Calculations on Ge11Si5O32 [P-4] with r2SCAN meta-GGA yield a depth of the in-gap state of the self-trapped hole of 2.44 eV and a STH binding energy of 0.98 eV.